Calculated properties

bare (111) facet of bixbyite-structured Sc2O3, reaction Sc* + TiF4(g) → [1 Ti in Sc's place, with 1 F adsorbed]* + ScF3(g) at a top Sc atom (originally bonded to 5 O), surface area of 1.67 nm² per cell by HSE06-D3(BJ)//r²SCAN+rVV10 (remark: not checked against measurements) => reaction energy ΔE of the surface conversion -0.11 eV
bare (111) facet of bixbyite-structured Y2O3, reaction Y* + GeCl4(g) → [1 Ge in Y's place, with 1 Cl adsorbed]* + YCl3(g) at a top Y atom (originally bonded to 5 O), surface area of 1.94 nm² per cell by rev-vdW-DF2//r²SCAN+rVV10 (remark: not checked against measurements) => reaction energy ΔE of the surface conversion -0.39 eV